Mg2Ge5ZnO8 [P4mm], at 0.5 GPa | rev-vdW-DF2 | optical absorption threshold at 10 per micron: 2.752 eV | reflectivity at 589 nm: 22.77 % | refractive index at 589 nm: 2.805 | k at 589 nm: 0.224 | refractive index at 193 nm: 1.922 | k at 193 nm: 1.453
SiC [P3m1], +0.75% [112̄0]/[0001] shear strain | MVS | optical absorption threshold at 10 per micron: 5.276 eV | reflectivity at 589 nm: 19.42 % | refractive index at 589 nm: 2.576 | k at 589 nm: 0.000 | refractive index at 193 nm: 3.745 | k at 193 nm: 0.934; vs lab value: unstrained SiC (4H, P63mc): refractive index = 2.64 (at 600 nm)
KNaLiCu₃P₂ [R3m] | DFT-HSE06 | optical absorption threshold at 10 per micron: 1.825 eV | refractive index at 589 nm: 4.220 | refractive index at 193 nm: 1.610 | k at 193 nm: 1.566
Ga₂Al₃P₅ [Cm] | DFT-r2SCAN | optical absorption threshold at 10 per micron: 3.463 eV | reflectivity at 589 nm: 26.88 % | refractive index at 589 nm: 3.153 | k at 589 nm: 0.000 | refractive index at 193 nm: 1.603 | k at 193 nm: 3.047
Tl₄CdHgSi₂Se₈ [P4̄2m] | DFT-r2SCAN | optical absorption threshold at 10 per micron: 2.225 eV | reflectivity at 589 nm: 30.98 % | refractive index at 589 nm: 3.477 | refractive index at 193 nm: 1.691 | k at 193 nm: 1.981
SnPbMg2Se2Te2 [P3m1], -3% biaxial strain in the (0001) plane, other dimensions held | DFT-HSE06 | optical absorption threshold at 10 per micron: 2.695 eV | reflectivity at 589 nm: 27.82 % | refractive index at 589 nm: 3.232 | k at 589 nm: 0.001 | refractive index at 193 nm: 1.486 | k at 193 nm: 1.783
CaTiPb₂O₆ [F4̄3m] | DFT-r2SCAN | optical absorption threshold at 10 per micron: 3.578 eV | reflectivity at 589 nm: 19.43 % | refractive index at 589 nm: 2.576 | k at 589 nm: 0.000 | refractive index at 193 nm: 1.965 | k at 193 nm: 1.492
Ga₂SiSe [I4̄2d] | r²SCAN+D3(BJ) | optical absorption threshold at 10 per micron: 2.056 eV | reflectivity at 589 nm: 40.92 % | refractive index at 589 nm: 4.472 | k at 589 nm: 0.581 | refractive index at 193 nm: 1.299 | k at 193 nm: 2.561
xenotime-type LuPO₄ | N12 | optical absorption threshold at 10 per micron: 7.035 eV | reflectivity at 589 nm: 8.619 % | refractive index at 589 nm: 1.831 | k at 589 nm: 0.000 | refractive index at 193 nm: 2.190 | k at 193 nm: 0.000; vs lab value: refractive index = 1.675 (at 589 nm, in the basal plane)
NaCdF₃ [R3c], -2% [112̄0] uniaxial strain | DFT-HSE06 | optical absorption threshold at 10 per micron: 6.970 eV | reflectivity at 589 nm: 2.508 % | refractive index at 589 nm: 1.376 | k at 589 nm: 0.000 | refractive index at 193 nm: 1.572 | k at 193 nm: 0.026
Pb3MgS4 [Cmmm] | DFT (LDA) | optical absorption threshold at 10 per micron: 1.772 eV | reflectivity at 589 nm: 44.53 % | refractive index at 589 nm: 4.823 | k at 589 nm: 0.935 | refractive index at 193 nm: 1.220 | k at 193 nm: 1.491
Mg₃SnSi₂O₈ [C2/m] | DFT-HSE06 | optical absorption threshold at 10 per micron: 3.555 eV | reflectivity at 589 nm: 8.545 % | refractive index at 589 nm: 1.826 | k at 589 nm: 0.000 | refractive index at 193 nm: 1.935 | k at 193 nm: 0.731
SbNO₂F₆ [Cmmm], at a pressure of 8 GPa | rev-vdW-DF2 | optical absorption threshold at 10 per micron: 4.306 eV | reflectivity at 589 nm: 7.385 % | refractive index at 589 nm: 1.746 | k at 589 nm: 0.000 | refractive index at 193 nm: 1.961 | k at 193 nm: 0.339
Cs2AuRhCl6 [Fm-3m] | EV93 | optical absorption threshold at 10 per micron: 1.306 eV | reflectivity at 589 nm: 46.62 % | refractive index at 589 nm: 1.617 | k at 589 nm: 2.295 | refractive index at 193 nm: 1.711 | k at 193 nm: 0.117
ZnInAsSe [R3m], +1.5% (0001) biaxial strain | DFT-r2SCAN | optical absorption threshold at 10 per micron: 2.170 eV | reflectivity at 589 nm: 29.63 % | refractive index at 589 nm: 3.325 | k at 589 nm: 0.443 | refractive index at 193 nm: 1.848 | k at 193 nm: 2.092
Cu₂CdGeS₄ [Pmn2₁], at a pressure of 12 GPa | DFT-PBEsol | optical absorption threshold at 10 per micron: 2.322 eV | reflectivity at 589 nm: 30.14 % | refractive index at 589 nm: 3.398 | k at 589 nm: 0.337 | refractive index at 193 nm: 2.325 | k at 193 nm: 2.006
KNbO₃ [Pm3̄m], -1% [001] uniaxial strain | DFT-PBEsol | optical absorption threshold at 10 per micron: 2.417 eV | reflectivity at 589 nm: 23.89 % | refractive index at 589 nm: 2.912 | k at 589 nm: 0.023 | refractive index at 193 nm: 1.781; vs lab value: unstrained KNbO3 (Amm2): refractive index = 2.2 (single crystal, at 633 nm)
MgZnSiO₄ [Cm] | DFT-r2SCAN | optical absorption threshold at 10 per micron: 4.997 eV | reflectivity at 589 nm: 8.415 % | refractive index at 589 nm: 1.817 | k at 589 nm: 0.000 | refractive index at 193 nm: 1.973 | k at 193 nm: 0.314
Pb₂SeTe [Cm] | rev-vdW-DF2 | optical absorption threshold at 10 per micron: 1.255 eV | reflectivity at 589 nm: 59.22 % | refractive index at 589 nm: 4.947 | k at 589 nm: 3.627 | refractive index at 193 nm: 0.731 | k at 193 nm: 1.492
RbScGaF₇ [Immm] | DFT-r2SCAN | optical absorption threshold at 10 per micron: 7.375 eV | reflectivity at 589 nm: 4.349 % | refractive index at 589 nm: 1.527 | k at 589 nm: 0.000 | refractive index at 193 nm: 1.753 | k at 193 nm: 0.004
scheelite-type HfGeO₄, +1.2% (110) biaxial strain | DFT-PBEsol | optical absorption threshold at 10 per micron: 4.577 eV | reflectivity at 589 nm: 14.70 % | refractive index at 589 nm: 2.243 | k at 589 nm: 0.000 | refractive index at 193 nm: 2.929 | k at 193 nm: 0.865
BaFeSbO₆ [P312] | DFT-HSE06 | optical absorption threshold at 10 per micron: 3.326 eV | reflectivity at 589 nm: 15.61 % | refractive index at 589 nm: 2.307 | k at 589 nm: 0.000 | refractive index at 193 nm: 1.380 | k at 193 nm: 0.979
Ca₃CdS₄ [Pmmm] | EV93 | optical absorption threshold at 10 per micron: 3.559 eV | reflectivity at 589 nm: 18.13 % | refractive index at 589 nm: 2.483 | k at 589 nm: 0.000 | refractive index at 193 nm: 2.328 | k at 193 nm: 1.733
AlAsSiS [P3m1], +1% (0001) biaxial strain | LAK | optical absorption threshold at 10 per micron: 3.140 eV | reflectivity at 589 nm: 23.67 % | refractive index at 589 nm: 2.895 | k at 589 nm: 0.000 | refractive index at 193 nm: 2.462 | k at 193 nm: 1.791
Pb₃MgSe₄ [I4/mmm] | GW (G0W0 from r²SCAN) | optical absorption threshold at 10 per micron: 2.137 eV | reflectivity at 589 nm: 41.73 % | refractive index at 589 nm: 4.610 | k at 589 nm: 0.414 | refractive index at 193 nm: 1.186 | k at 193 nm: 1.652
YAlO₂S [P4mm] | DFT-HSE06 | optical absorption threshold at 10 per micron: 5.682 eV | reflectivity at 589 nm: 12.06 % | refractive index at 589 nm: 2.064 | k at 589 nm: 0.000 | refractive index at 193 nm: 2.856 | k at 193 nm: 0.469
BaSrLaTaO₆ [Cm] | B1WC | optical absorption threshold at 10 per micron: 5.741 eV | reflectivity at 589 nm: 11.66 % | refractive index at 589 nm: 2.037 | k at 589 nm: 0.000 | refractive index at 193 nm: 2.986 | k at 193 nm: 0.916
Ruddlesden-Popper Ba₂SnO₄ [I4/mmm], +1% [110] uniaxial strain | DFT-HSE06 | optical absorption threshold at 10 per micron: 5.323 eV | reflectivity at 589 nm: 9.964 % | refractive index at 589 nm: 1.923 | k at 589 nm: 0.000 | refractive index at 193 nm: 2.336 | k at 193 nm: 0.358
epsilon-Bi₂O₃, +1% [100] uniaxial strain | DFT-r2SCAN | optical absorption threshold at 10 per micron: 3.559 eV | reflectivity at 589 nm: 17.50 % | refractive index at 589 nm: 2.438 | k at 589 nm: 0.000 | refractive index at 193 nm: 2.141 | k at 193 nm: 1.497; vs lab value: unstrained Bi2O3 (P21/c): refractive index = 2.45 (at 589 nm)
Nb₂Os₃Sn₂ [R3m], -3% [0001] uniaxial strain | SCAN+rVV10 | optical absorption threshold at 10 per micron: 1.387 eV | reflectivity at 589 nm: 54.56 % | refractive index at 589 nm: 5.736 | k at 589 nm: 2.262 | refractive index at 193 nm: 1.683 | k at 193 nm: 2.716
LiAlSe2 [Fdd2] | DFT-HSE06 | optical absorption threshold at 10 per micron: 4.862 eV | reflectivity at 589 nm: 14.35 % | refractive index at 589 nm: 2.220 | k at 589 nm: 0.000 | refractive index at 193 nm: 3.056 | k at 193 nm: 1.481
Al2GeS [I-42d], at 6 GPa | DFT-PBEsol | optical absorption threshold at 10 per micron: 2.087 eV | reflectivity at 589 nm: 39.19 % | refractive index at 589 nm: 4.287 | k at 589 nm: 0.496 | refractive index at 193 nm: 1.551 | k at 193 nm: 2.152